Computed values

According to r2SCAN + spin-orbit coupling, conduction electrons in olivine-type magnesium thioaluminate has a Seebeck coefficient at 900 K (doping 1e+18 per cm³) of -646 μV/K, a Seebeck coefficient at 900 K (doping 1e+19 per cm³) of -448 μV/K, a Seebeck coefficient at 900 K (doping 1e+20 per cm³) of -253 μV/K and a Seebeck coefficient at 900 K (doping 1e+21 per cm³) of -92 μV/K.

At the r2SCAN + spin-orbit coupling level, conduction electrons in Ni3Ti-type Pd3Hf (remark: The undoped crystal's own electrons and holes change the coefficient by 10 μV/K or more up to 10²¹ per cm³ at 300 K, up to 10²¹ at 600 K and up to 10²¹ at 900 K, and the second set's often at heavier doping and lower temperature too. Those values, of which some even have their sign reversed, hang on the overlap, and on giving electrons and holes the same relaxation time. HSE06 gives these bands no gap) shows a Seebeck coefficient at 900 K (doping 1e+18 per cm³) of 7 μV/K, a Seebeck coefficient at 900 K (doping 1e+19 per cm³) of 7 μV/K, a Seebeck coefficient at 900 K (doping 1e+20 per cm³) of 7 μV/K and a Seebeck coefficient at 900 K (doping 1e+21 per cm³) of 8 μV/K.

At the r2SCAN + spin-orbit coupling level, p-type transport in SnBa2Te2S2 in P21/m (remark: The undoped crystal's own electrons and holes change the coefficient by 10 μV/K or more up to 10¹⁸ per cm³ at 900 K, and the second set's often at heavier doping and lower temperature too. Those values hang on the gap, and on giving electrons and holes the same relaxation time. r2SCAN usually makes a gap too narrow. HSE06 gives these bands a gap of 1.30 eV) shows a Seebeck coefficient at 900 K (doping 1e+18 per cm³) of 487 μV/K, a Seebeck coefficient at 900 K (doping 1e+19 per cm³) of 395 μV/K, a Seebeck coefficient at 900 K (doping 1e+20 per cm³) of 209 μV/K and a Seebeck coefficient at 900 K (doping 1e+21 per cm³) of 68 μV/K.

At the r2SCAN + spin-orbit coupling level, holes in La3(BO3)S3 in P-1 shows a Seebeck coefficient at 900 K (doping 1e+18 per cm³) of 696 μV/K, a Seebeck coefficient at 900 K (doping 1e+19 per cm³) of 498 μV/K, a Seebeck coefficient at 900 K (doping 1e+20 per cm³) of 303 μV/K and a Seebeck coefficient at 900 K (doping 1e+21 per cm³) of 132 μV/K.